First-principles data

DFT (r2SCAN) predicts that ZrCoCuIn (space group F-43m) has a Drude plasma frequency of 2.25 eV, a v_F,rms of 3.03 ×10⁵ m/s and a product of resistivity and mean free path of 32.3 ×10⁻¹⁶ Ω m².

DFT (r2SCAN) gives B2Co13La3 (space group P6/mmm) a Drude plasma frequency of 2.96 eV, a v_F,rms of 2.20 ×10⁵ m/s, a product of resistivity and mean free path of 16.5 ×10⁻¹⁶ Ω m², a lowest plasma frequency ω_p of 2.73 eV, a Drude plasma energy (maximum over directions) of 3.37 eV and a figure of merit ρλ along the optimal transport axis of 15.5 ×10⁻¹⁶ Ω m².

DFT (r2SCAN) predicts that BaGa6Rh (space group P4/mmm) has a Drude plasma frequency of 4.91 eV, a v_F,rms of 6.89 ×10⁵ m/s, a product of resistivity and mean free path of 15.4 ×10⁻¹⁶ Ω m², a lowest plasma frequency ω_p of 3.51 eV, a Drude plasma energy (maximum over directions) of 5.48 eV and a figure of merit ρλ along the optimal transport axis of 12.5 ×10⁻¹⁶ Ω m².

DFT (r2SCAN) predicts that Pt2Sn (space group I4/mmm) has a Drude plasma frequency of 7.56 eV, a v_F,rms of 11.3 ×10⁵ m/s, a product of resistivity and mean free path of 9.90 ×10⁻¹⁶ Ω m², a lowest plasma frequency ω_p of 6.95 eV, a Drude plasma energy (maximum over directions) of 8.64 eV and a figure of merit ρλ along the optimal transport axis of 7.86 ×10⁻¹⁶ Ω m².

DFT (r2SCAN) gives Ge7Hf10 (space group P-31m) a Drude plasma frequency of 2.65 eV, a v_F,rms of 3.43 ×10⁵ m/s, a product of resistivity and mean free path of 25.9 ×10⁻¹⁶ Ω m², a lowest plasma frequency ω_p of 1.95 eV, a Drude plasma energy (maximum over directions) of 3.66 eV and a figure of merit ρλ along the optimal transport axis of 14.7 ×10⁻¹⁶ Ω m².

DFT (r2SCAN) gives OsPa2Si2 (space group Immm) a Drude plasma frequency of 3.82 eV, a v_F,rms of 3.13 ×10⁵ m/s, a product of resistivity and mean free path of 11.9 ×10⁻¹⁶ Ω m², a lowest plasma frequency ω_p of 2.91 eV, a Drude plasma energy (maximum over directions) of 4.83 eV and a figure of merit ρλ along the optimal transport axis of 8.04 ×10⁻¹⁶ Ω m².

DFT (r2SCAN) predicts that La2PPt3 (space group Fmmm) has a Drude plasma frequency of 2.09 eV, a v_F,rms of 3.20 ×10⁵ m/s, a product of resistivity and mean free path of 40.7 ×10⁻¹⁶ Ω m², a lowest plasma frequency ω_p of 2.02 eV, a Drude plasma energy (maximum over directions) of 2.17 eV and a figure of merit ρλ along the optimal transport axis of 35.4 ×10⁻¹⁶ Ω m².

DFT (r2SCAN) gives MgSnTa (space group P4/nmm) a Drude plasma frequency of 4.02 eV, a v_F,rms of 5.94 ×10⁵ m/s, a product of resistivity and mean free path of 19.2 ×10⁻¹⁶ Ω m², a lowest plasma frequency ω_p of 1.93 eV, a Drude plasma energy (maximum over directions) of 4.73 eV and a figure of merit ρλ along the optimal transport axis of 14.2 ×10⁻¹⁶ Ω m².